1. SnCuCo2 in Fm-3m, no. 225: r2SCAN calculated Eg 0.00 eV